Calculated properties

trigonal Cr2 Rh9 V1 [P-3m1] by PET-OMat-S (machine-learned potential) => energy of formation -0.2 eV/atom
trigonal Al9 Cu1 Mo1 W1 [P312] by HSE06 (remark: doubtful: it includes the strain energy of another functional's geometry) => energy of formation -0.1 eV/atom
monoclinic Al1 N3 Si1 Zn1 [P21] by PBEsol => energy of formation -1.1 eV/atom
trigonal C2 Y3 [P-3m1] by HSE06 (remark: doubtful: it includes the strain energy of another functional's geometry) => energy of formation -0.4 eV/atom
double perovskite Sr2AlTaO6 by HSE06 => energy of formation -3.2 eV/atom
hexagonal Co2 Mo3 Ni1 [P-6m2] by r2SCAN => energy of formation 0.3 eV/atom
orthorhombic Br2 Cl2 Cs2 Pt1 [Pmm2] by LDA (remark: doubtful: it includes the strain energy of another functional's geometry) => energy of formation -1.4 eV/atom
rhombohedral Ba2 Cd3 Ge1 [R-3m] by HSE06 => energy of formation -0.3 eV/atom
rhombohedral Ba1 Sr1 Te2 [R3m] by PBEsol => energy of formation -1.7 eV/atom
orthorhombic Hf2 Mg1 N1 [Cmcm] by PET-OMat-S (machine-learned potential) => energy of formation -0.9 eV/atom
TiPtPd2 [P4/mmm] by PBEsol => energy of formation -0.8 eV/atom
rhombohedral In1 O8 Sc3 Zn2 [R-3m] by LDA (remark: doubtful: it includes the strain energy of another functional's geometry) => energy of formation -3.1 eV/atom
tetragonal Bi1 S1 Sc1 [P4/nmm] by HSE06 => energy of formation -1.0 eV/atom
Au6Zn2Cu [P-1] by PBEsol => energy of formation -0.1 eV/atom
trigonal Mg2 Se5 Sn4 Te1 [P3m1] by SCAN (remark: doubtful: it includes the strain energy of another functional's geometry) => energy of formation -0.6 eV/atom
MoW3O8 [Pm-3m] by r2SCAN => energy of formation -1.9 eV/atom
tetragonal As2 Eu1 Ni1 V1 [I-4m2] by N12 => energy of formation -0.8 eV/atom
orthorhombic O2 Sr1 Zn1 [Cmcm] by HSE06 => energy of formation -2.1 eV/atom
monoclinic Li2 S1 Sc2 Te3 [C2] by MACE-MPA-0 (machine-learned potential) => energy of formation -1.2 eV/atom
rhombohedral Ba1 In1 Rh2 [R-3m] by rev-vdW-DF2 => energy of formation -0.3 eV/atom
monoclinic Cu3 Pd2 [C2/m] by r2SCAN => energy of formation -0.1 eV/atom
TiSe2 [P21/c] by SevenNet-0+D3(BJ) (machine-learned potential) (remark: doubtful: it relaxed to a cell whose proportions differ from the given one's by over 8%) => energy of formation -1.0 eV/atom
Au2AgSn2 [P3m1] by LAK (remark: doubtful: it includes the strain energy of another functional's geometry) => energy of formation 0.1 eV/atom
tetragonal K1 La1 O6 Zr2 [P4/mmm] by PBEsol => energy of formation -3.3 eV/atom
orthorhombic Al1 Ga1 In2 N2 P2 [Amm2] by HSE06 => energy of formation -0.2 eV/atom
CaLaZn4 [F-43m] by N12 => energy of formation -0.3 eV/atom
rhombohedral Ba2 Br6 In1 K1 [R3] by HSE06 => energy of formation -2.0 eV/atom
orthorhombic Cu2 Hg1 Te2 [Pmmn] by PBEsol => energy of formation 0.1 eV/atom
rhombohedral Cd1 Hf1 N2 [R-3m] by GAM => energy of formation -0.2 eV/atom
CuHg2GaTe3S [P1] by PET-OMat-S (machine-learned potential) => energy of formation -0.2 eV/atom
monoclinic Co4 Fe6 Mn1 Ni1 [C2/m] by PET-OMat-S (machine-learned potential) => energy of formation 0.0 eV/atom
NbAl5 [R-3c] by LDA => energy of formation -0.2 eV/atom